compound; space group; method; result
Mg5Ga2Bi; #140; DFT (r2SCAN); "V_zz at the Bi nucleus -2.66 ×10²¹ V/m²; quadrupole asymmetry parameter for bismuth 0.00; size of the Bi NMR quadrupolar coupling C_Q 27.1 MHz; max. NQR freq. (Bi) 4.52 MHz"
CsAgTeS3; P21/c; r²SCAN+rVV10; "V_zz at the Te nucleus -35.4 ×10²¹ V/m²; quadrupole asymmetry parameter for tellurium 0.05"
Cu2InGe; #11; DFT (r2SCAN); "V_zz at the Cu nucleus -3.61 ×10²¹ V/m²; quadrupole asymmetry parameter for copper 0.80; size of the Cu NMR quadrupolar coupling C_Q 19.2 MHz; max. NQR freq. (Cu) 10.6 MHz; V_zz at the In nucleus -4.54 ×10²¹ V/m²; quadrupole asymmetry parameter for indium 0.42"
V4Co5As5; #82; DFT (r2SCAN); "V_zz at the V nucleus 0.67 ×10²¹ V/m²; quadrupole asymmetry parameter for vanadium 0.61; size of the V NMR quadrupolar coupling C_Q 0.843 MHz; max. NQR freq. (V) 0.174 MHz"